{"compound": "monoclinic HgIn4SeTe2", "space_group": "P2/m", "method": "PET-MAD-S 1.6 (machine-learned potential)", "bulk modulus [GPa]": 38}
{"compound": "GaAlNSb", "space_group": "P3m1", "method": "PBEsol", "density of states within about 0.2 eV of the Fermi level [states/eV per atom]": 0.341}
{"compound": "rutile SnO2", "system": "uniaxial strain ε = -2% along [001]", "method": "MACE-MPA-0 (machine-learned potential)", "lowest optical phonon at the zone centre (negative if imaginary) [cm⁻¹]": 109.6}
{"compound": "InBSb2", "space_group": "P-4m2", "method": "HSE06", "volume [Å³ per atom]": 25.5}
{"compound": "rhombohedral WMnF6", "space_group": "R-3", "method": "MS-B86bl", "largest spin moment on one atom [μB]": 4.596}
{"compound": "K2RbBiF6", "space_group": "R3", "system": "+1% biaxial strain in the (11-20) plane", "method": "DD-RSH-CAM", "calculated band gap [eV]": 9.41}
{"compound": "D022 VPt3", "space_group": "I4/mmm", "system": "+1.5% uniaxial strain along [110], other dimensions held", "method": "PBEsol", "remark": "without LO-TO splitting", "highest zone-center phonon [cm⁻¹]": 180}
{"compound": "AlPGeS", "space_group": "P3m1", "method": "rVV10", "formation energy [eV per atom]": -0.53}